DFT results

formula & space group & system & experimental value & theory & remark & result \\
\hline
SrCuMnGe$_2$ & I$\bar{4}$m2, tetragonal & +2% uniaxial strain along [001] & - & DFT-HSE06 & - & net spin moment 0.8 μB per atom \\
Hf2NbSnS8 & P2/m & -1% uniaxial strain along [001] & - & r2SCAN+D3(BJ) & - & electronic DOS in a window of about ±0.4 eV centered on the Fermi energy 0.266 states/eV per atom; strain energy 0.908 meV per atom; tension-positive uniaxial stress -1.315 GPa \\
PbZrO3 & R-3c & - & - & DD-r2SCANH & - & calculated minimum direct energy gap 4.385 eV; median ħω of optical transitions 7.902 eV \\
L12 Fe3Al & Pm-3m & - & Fe3Al (bcc, CsCl superlattice): ordered moment 1.46 μB (for Fe, Fe I site) & DFT-PBEsol & - & electronic DOS in a window of about ±0.2 eV centered on the Fermi energy 0.607 states/eV per atom; near-E$_F$ spin polarization -13.52 %; maximum site-projected spin moment 2.273 μ_B \\
SrRh$_2$SiGe & I4mm, tetragonal & - & - & WC & doubtful: it includes the strain energy of another functional's geometry & ΔE$_f$ -0.9 eV per atom \\
RbAgC2 & P42/mmc & on the lattice of CsAgC2 & - & DFT-PBEsol & - & K$_0$ 21 GPa \\
RuRh$_2$Ga$_3$ & P4/mmm, tetragonal & - & - & DFT-r2SCAN & - & unit-cell parameter a 3.009 angstrom; unit-cell parameter c 8.954 angstrom; mass density 10.57 g/cc; average nearest-neighbor distance 2.581 angstrom \\
WMoS3Se & - & sheet, -1% uniaxial strain in its plane, at right angles to a shortest lattice vector & - & mTASK & doubtful & ionization potential (IP) 5.8 eV \\